MoCl on the (110) surface of molybdenum precovered with 5.3 carbon atoms per nm² (1.12 nm² cell) was studied in rev-vdW-DF2 (remark: the surface itself rearranges; the layer rearranges into a higher form than its reference, and a lower one may exist; the layer has a lower arrangement that the search missed), where its minimum Mo(ads)-Mo(surf) bond distance equals 2.60 Å, its smallest bond length between Cl of the adsorbate and Mo of the surface equals 2.40 Å and its internal Mo-Cl bond length of the adsorbate equals 2.49 Å.